DFT results

Formula & Symmetry & Theory & Remark & Result \\
\hline
Co$_{3}$Ag$_{3}$Cu$_{2}$ & R3m & r2SCAN+rVV10 & - & density of states within about 0.4 eV of the Fermi level 0.568 states/eV per atom; spin polarisation near the Fermi level -53.89 %; largest spin moment on one atom 2.049 μB \\
Mg2Ni3In & P63/mmc & PBEsol & without LO-TO splitting & top optical phonon 307 cm⁻¹ \\
BaGeAs & P-6m2 & MACE-MPA-0 (machine-learned potential) & - & energy of formation -0.65 eV per atom \\
Sc3GaO & Cmcm & LDA & doubtful: it includes the strain energy of another functional's geometry & energy of formation -1.73 eV per atom \\